{"formula": "TiN(100) (clean surface)", "case": "reaction Mn(EtCp)2 → Mn(EtCp)* + EtCp* (Mn(EtCp)2 = bis(ethylcyclopentadienyl)manganese), A = 1.16 nm² per cell", "xc": "rev-vdW-DF2//r²SCAN+rVV10", "remark": "not checked against measurements; a structure isn't fully relaxed; the gas's spin state is unsure", "energy of the adsorbed products relative to the separated reactants [eV]": -3.14}
{"formula": "amorphous HfO2 with 6.7 OH per nm²", "case": "reaction Hf(NMe2)4 → HfC8H24N4(H)* (in which the surface's O-H bond parts, with what it took from the surface in brackets; Hf(NMe2)4 = tetrakis(dimethylamido)hafnium) at a full inhibitor layer of FC6H4NH2 (bound by FC6H4NH2 + OH* → C6H5NF* + H2O; 3.3 per nm²), less one molecule per cell,, 1.19 nm² cell", "xc": "ωB97M-V//r²SCAN+rVV10", "remark": "not checked against measurements; one patch of a glass that a learned potential made", "energy of the adsorbed products relative to the separated reactants [eV]": -1.66}
{"formula": "amorphous SiO2 with 4.1 OH per nm²", "case": "reaction O-H* + AlHMe2 → O-AlHMe* + CH4 (AlHMe2 = hydridodimethylaluminium), 1.45 nm² cell, gas at 10 Pa", "xc": "transition-state theory on rev-vdW-DF2//r²SCAN+rVV10", "remark": "this method missed its lab check on sticking probabilities; one patch of a glass that a learned potential made; the slab has a lower form", "activation energy of the reaction from the adsorbed state, from the local Arrhenius slope at 250 °C [eV]": 0.23, "base-10 logarithm of the unimolecular rate constant from the adsorbed state in s⁻¹ at 250 °C": 10.2, "lg(k_rev/s⁻¹), T = 250 °C": 1.6, "log10 of the reaction probability at 250 °C": 0.0}
{"formula": "pristine W(110)", "case": "bis(diethylamino)silane adsorbed on a full inhibitor layer of aniline (bound by aniline → C6H6N* + ½ H2; 2.7 per nm²), A = 1.48 nm² per cell", "xc": "transition-state theory on optB88-vdW//r²SCAN+rVV10", "remark": "not checked against measurements; with estimated vibrations", "activation energy of non-dissociative desorption at 250 °C (Arrhenius) [eV]": 0.92, "log10 of the first-order rate constant for molecular desorption in s⁻¹ at 150 °C": 8.0, "log10 of the first-order rate constant for molecular desorption in s⁻¹ at 250 °C": 10.1, "log10 of the first-order rate constant for molecular desorption in s⁻¹ at 350 °C": 11.5}